First-principles data

1. Si3H2S in C2/m: DFT (r2SCAN) electron effective mass m* 0.52 m_0